DFT results

Calculations on NaTaB2O6 (space group P21) with HSE06 yield a formation energy per atom of -2.6 eV per atom.
Calculations on CdMn2O3 (space group Imm2) with r²SCAN+U yield an energy advantage of parallel spin alignment over the best alternative arrangement of -91 meV per magnetic atom.
With HSE06, we obtain for lithium nitrate (space group R3̄c) a calculated E_gap of 5.2 eV.
With r2SCAN, we obtain for NiBeB (space group Pnma) (spin-unpolarized) a formation energy per atom of 0.0 eV per atom.
Calculations on lanthanum borate (space group R3̄c) with r2SCAN yield a formation energy per atom of -3.3 eV per atom.
With r²SCAN+rVV10, we obtain for MoSi₂N₄ (space group P6₃/mmc) a magnetization M of 0.0 Bohr magnetons per atom.
With HSE06, we obtain for cubic perovskite AgNiF3 (space group Pm-3m) a calculated E_gap of 3.6 eV.
With r2SCAN, we obtain for Tm₂CO (space group C2/c) a volume of 14 A^3/atom.
Calculations on RbCuZnS₂ (space group I4̄m2) with HSEsol yield a volume of 20 A^3/atom.
With r²SCAN+U, we obtain for Ba₂BeUO₆ (space group Fm3̄m) a mass per unit volume of 7.59 g/cm³ and an energy above the convex hull of competing phases of 231 meV/atom.
With PBEsol+DMFT at 600 K, we obtain for CoTeI (space group Pmmn) a smaller of the magnetic-ion shares of the valence and conduction band edge states in DMFT, taken as 0 when no gap exists or a wide band sets it of 0.0 %.
With the learned potential PET-MAD, at its own relaxed structure and not DFT's, we obtain for RbPd4Sb2 (space group I4/mmm) a MLIP-optimized volume of 26.86 A^3/atom, an E_form (relaxed and evaluated with an ML potential) of -0.152 eV per atom and an energy above hull after MLIP-only relaxation of 329 meV/atom.
With r²SCAN+U, we obtain for Rb₃CrTeF₅ (space group C2/m) a largest site-resolved magnetic moment of 2.35 μB, a net magnetization of 0.00 T and an energy advantage of parallel spin alignment over the best alternative arrangement of -1 meV per magnetic atom.
Calculations on LiSrN (space group P4₂/mmc) with DD-RSH-CAM with spin-orbit coupling yield a calculated E_gap of 1.6 eV.
With r2SCAN, we obtain for fluorite-type PtGa₂ (space group Fm3̄m) a mass per unit volume of 10.63 g/cm³, an energy above the convex hull of competing phases of -44 meV/atom, a cohesive energy of 4.42 eV per atom and a density of states at the Fermi level of 0.36 per eV per atom.
Calculations on NaAg₂F₄ (space group I4/mmm) with r2SCAN yield a volume of 14 A^3/atom.
With DD-r²SCANH with spin-orbit coupling, we obtain for PbAl₂Te₄ (space group I422) a calculated E_gap of 0.8 eV.
With HSE06, we obtain for scheelite sodium perrhenate a magnetization M of 0.0 Bohr magnetons per atom.
Calculations on Cr₄NiSb₅ (space group C2) with r2SCAN yield a largest site-resolved magnetic moment of 3.33 μB, a net magnetization of 0.00 T, an unsigned degree of spin polarisation at E_F of 0.0 % and an energy advantage of parallel spin alignment over the best alternative arrangement of -7 meV per magnetic atom.
Calculations on MgCuAs (space group P4/nmm) with r2SCAN yield a formation energy per atom of -0.3 eV per atom.
With PBE, we obtain for Cs5GdS4 (space group Cmc21) a formation energy per atom of -1.3 eV per atom.
Calculations on RbCoO₂ (space group P4₂/m) with r²SCAN+U yield a mass per unit volume of 4.21 g/cm³ and an energy above the convex hull of competing phases of 81 meV/atom. As measured, RbCoO2 (orthorhombic, Pbca) has a density of 4.46 g/cm³ (powder, directly measured, not X-ray density).
Calculations on Ba₂LuInSe₅ (space group Cmc2₁) with r²SCAN+rVV10 yield a volume of 29 A^3/atom.
With PBE, we obtain for VReB2 (space group I41md) a mass per unit volume of 11.29 g/cm³, an energy above the convex hull of competing phases of 20 meV/atom, a cohesive energy of 7.01 eV per atom and a density of states at the Fermi level of 0.40 per eV per atom.
Calculations on Li₂Sr₃Fe₄O₁₁ (space group Cmmm) with r²SCAN+U (remark: the magnetic order is undecided) yield a largest site-resolved magnetic moment of 3.74 μB, a net magnetization of 0.00 T, an unsigned degree of spin polarisation at E_F of 0.0 % and an energy advantage of parallel spin alignment over the best alternative arrangement of -51 meV per magnetic atom.
Calculations on NdIrAsH (space group P4/nmm) with r2SCAN yield a volume of 16 A^3/atom.
Calculations on TmPd₆Sb (space group P4/mmm) with r2SCAN (remark: 4f moments left out) yield a magnetization M of 0.0 Bohr magnetons per atom.
Calculations on LuMg3 (space group Fm-3m) with r2SCAN yield a formation energy per atom of 0.0 eV per atom.
Calculations on MgZrS₂ (space group P6₃/mmc) with r2SCAN yield a volume of 18 A^3/atom.
Calculations on YbCrTeO₆ (space group P4̄2₁m) with r²SCAN+U yield a magnetization M of 0.0 Bohr magnetons per atom.
With r2SCAN, we obtain for Mn₂OIBr (space group I4mm) a volume of 24 A^3/atom.
With PBE, we obtain for Ti₂Pt₃ (space group I4₁/a) a magnetization M of 0.0 Bohr magnetons per atom.